Ti3Rh4Au(10-10) (space group R-3m), 5.0 Å film | DFT-PBEsol | surface energy 2.13 J/m²
Fe2Pd2Ni3Pt3 (space group P1) | EAM (force field) | shear modulus (Hill average) 52.19 GPa | Young's modulus (Hill average) 144.2 GPa | highest zone-centre vibration of the computed cell 252.5 cm⁻¹ | energy of mixing from FePdNi3 and FePdPt3 in the P-1 structure -44.26 meV/atom | Poisson's ratio (Hill average) 0.382 | longitudinal speed of sound in a polycrystal 4.397 km/s
LaTa2Ru3(1 1 0) (space group P4/mmm), 4.4 Å film | HSEsol+SOC (remark: doubtful) | density of states within about 0.2 eV of the Fermi level 0.575 states/eV per atom
orthorhombic CaPbO3(1 0 0), 5.9 Å film | DFT-PBEsol | electron affinity 4.74 eV
Zr2VSe6 (space group R-3) | MS-B86bl | net magnetic moment 0.13 μB per atom
KSeO4 (space group P-1) | DFT-PBEsol | bulk modulus 17 GPa
Sn4GeSi3 (space group P1), neutral germanium vacancy (VGe), 32-atom cell | vdW-DF-cx | density of states within about 0.4 eV of the Fermi level 0.204 states/eV per atom
MnP-type IrSi(0 1 0), 9.7 Å film | DFT (r2SCAN) | surface energy 2.06 J/m²
Ca2Pt3InAl4 (space group P-4m2), neutral interstitial calcium (Ca_i), 30-atom cell, from the pure elements | rev-vdW-DF2 (remark: doubtful: it includes the strain energy of another functional's geometry) | formation energy 2.36 eV
ScIn2Ga3N6 (space group P3m1), Ge substituting for N (next to 3 Ga and 1 Sc), 1 in 24 | r2SCAN+D3(BJ)-ATM (remark: doubtful) | net spin moment of the cell 0.000 μB | largest spin moment on one atom 0.000 μB
Rh4Ni5 (space group I4/mmm) | DFT-PBEsol | lowest optical phonon at the zone centre (negative if imaginary) 152.5 cm⁻¹
Ge3Si2 (space group C2/c), indium replacing germanium (InGe) (site 1 of 3), 1 in 18 | DFT (r2SCAN) | substitution energy 1.02 eV
NaCl(0 0 1), 8.4 Å film | HSE06@PBE | computed smallest direct gap 6.373 eV [expt.: bulk NaCl (Fm-3m): band gap 8.75 eV]
scheelite-type CsTcO4(0 0 1) (space group I41/a), 7.0 Å film | DFT (LDA) | surface energy 0.25 J/m²
Cd2OTe(1 1 0) (space group I-42d), 8.2 Å film | hybrid DFT (HSE06) | electron affinity 4.28 eV
FeCoNi2B2 (space group Cm), iridium replacing cobalt (IrCo), 1 in 6 | r2SCAN+rVV10 (remark: doubtful) | net spin moment of the cell 25.86 μB